First-principles data

Na6CaI8 (space group Fm-3m), at 300 K by r2SCAN+rVV10 => phonon frequency below which 50% of the heat is carried 28 cm-1, phonon frequency below which 90% of the heat is carried 61 cm-1
monoclinic CaAs2 (space group P2_1/m), 300 K by r2SCAN => phonon frequency below which 50% of the heat is carried 56 cm-1, phonon frequency below which 90% of the heat is carried 147 cm-1
monoclinic Ga2TeSeS (space group Cc), 600 K by r2SCAN+rVV10 => phonon frequency below which 50% of the heat is carried 35 cm-1, phonon frequency below which 90% of the heat is carried 69 cm-1
triclinic NiGa2Te4 (space group P1), 300 K by r2SCAN+rVV10 => phonon frequency below which 50% of the heat is carried 36 cm-1, phonon frequency below which 90% of the heat is carried 65 cm-1
zircon-type YAsO4 (space group I4_1/amd), 600 K by r2SCAN => phonon frequency below which 50% of the heat is carried 83 cm-1, phonon frequency below which 90% of the heat is carried 220 cm-1
farringtonite-type Co3(PO4)2 (space group P2_1/c), 300 K by r2SCAN+U => phonon frequency below which 50% of the heat is carried 62 cm-1, phonon frequency below which 90% of the heat is carried 158 cm-1
trigonal Ba3Nb2VO9 (space group P-3m1), 600 K by r2SCAN+U => phonon frequency below which 50% of the heat is carried 62 cm-1, phonon frequency below which 90% of the heat is carried 277 cm-1
orthorhombic BaCuTe2O7 (space group Ama2), 600 K by r2SCAN => phonon frequency below which 50% of the heat is carried 54 cm-1, phonon frequency below which 90% of the heat is carried 254 cm-1
orthorhombic MgZn2S3 (space group Cmc2_1), 300 K by r2SCAN => phonon frequency below which 50% of the heat is carried 45 cm-1, phonon frequency below which 90% of the heat is carried 101 cm-1
monoclinic Na3NbO4 (space group C2/m), 300 K by r2SCAN => phonon frequency below which 50% of the heat is carried 64 cm-1, phonon frequency below which 90% of the heat is carried 241 cm-1
rhombohedral GaAl2VO6 (space group R3), 600 K by r2SCAN+U => phonon frequency below which 50% of the heat is carried 101 cm-1, phonon frequency below which 90% of the heat is carried 332 cm-1
rhombohedral Na3AuS2 (space group R-3c), 300 K by r2SCAN => phonon frequency below which 50% of the heat is carried 34 cm-1, phonon frequency below which 90% of the heat is carried 116 cm-1
hexagonal Al3BC3 (space group P6_3cm), 600 K by r2SCAN => phonon frequency below which 50% of the heat is carried 96 cm-1, phonon frequency below which 90% of the heat is carried 246 cm-1
rhombohedral AlRhF6 (space group R-3), 600 K by r2SCAN => phonon frequency below which 50% of the heat is carried 84 cm-1, phonon frequency below which 90% of the heat is carried 254 cm-1
LiSrN (space group P42/mmc), at 600 K by r2SCAN => phonon frequency below which 50% of the heat is carried 85 cm-1, phonon frequency below which 90% of the heat is carried 301 cm-1
monoclinic Sr6CoRu2O12 (space group C2/m), 600 K by r2SCAN+U => phonon frequency below which 50% of the heat is carried 54 cm-1, phonon frequency below which 90% of the heat is carried 397 cm-1
monoclinic CoMn(PO4)2 (space group P2_1/m), 600 K by r2SCAN+U => phonon frequency below which 50% of the heat is carried 69 cm-1, phonon frequency below which 90% of the heat is carried 205 cm-1
monoclinic Hg2WO4 (space group C2/c), 600 K by r2SCAN+rVV10 => phonon frequency below which 50% of the heat is carried 33 cm-1, phonon frequency below which 90% of the heat is carried 354 cm-1
CaNbSi2O7 (space group C2), at 600 K by r2SCAN => phonon frequency below which 50% of the heat is carried 92 cm-1, phonon frequency below which 90% of the heat is carried 463 cm-1
AgGa3As2Se2 (space group P-4m2), at 300 K by r2SCAN => phonon frequency below which 50% of the heat is carried 65 cm-1, phonon frequency below which 90% of the heat is carried 156 cm-1
monoclinic BaVS3 (space group Cc), 300 K by r2SCAN => phonon frequency below which 50% of the heat is carried 40 cm-1, phonon frequency below which 90% of the heat is carried 255 cm-1
rhombohedral NiPtF6 (space group R-3), 300 K by r2SCAN+U => phonon frequency below which 50% of the heat is carried 61 cm-1, phonon frequency below which 90% of the heat is carried 160 cm-1
half-Heusler TiRhSb (space group F-43m), 600 K by r2SCAN => phonon frequency below which 50% of the heat is carried 70 cm-1, phonon frequency below which 90% of the heat is carried 137 cm-1
monoclinic CuAuSe2S2 (space group P2_1/m), 600 K by r2SCAN => phonon frequency below which 50% of the heat is carried 34 cm-1, phonon frequency below which 90% of the heat is carried 72 cm-1
PtN2 (space group Pa-3), at 300 K by r2SCAN => phonon frequency below which 50% of the heat is carried 122 cm-1, phonon frequency below which 90% of the heat is carried 205 cm-1
monoclinic ScPSe4 (space group C2/m), 600 K by r2SCAN+rVV10 => phonon frequency below which 50% of the heat is carried 35 cm-1, phonon frequency below which 90% of the heat is carried 130 cm-1
denningite-type CuMnTe4O10, 300 K by r2SCAN+U => phonon frequency below which 50% of the heat is carried 39 cm-1, phonon frequency below which 90% of the heat is carried 176 cm-1
trigonal NaLiNb2Se4 (space group P-3m1), 600 K by r2SCAN => phonon frequency below which 50% of the heat is carried 90 cm-1, phonon frequency below which 90% of the heat is carried 130 cm-1
cubic Cu3MgScSe4 (space group P-43m), 300 K by r2SCAN => phonon frequency below which 50% of the heat is carried 24 cm-1, phonon frequency below which 90% of the heat is carried 80 cm-1
hexagonal WSe2 (space group P6_3mc), 300 K by r2SCAN+rVV10 => phonon frequency below which 50% of the heat is carried 70 cm-1, phonon frequency below which 90% of the heat is carried 107 cm-1
BiCoSeO6 (space group P-31c), at 600 K by r2SCAN+U => phonon frequency below which 50% of the heat is carried 105 cm-1, phonon frequency below which 90% of the heat is carried 369 cm-1
orthorhombic CoPt3O6 (space group Cmmm), 600 K by r2SCAN+U => phonon frequency below which 50% of the heat is carried 75 cm-1, phonon frequency below which 90% of the heat is carried 206 cm-1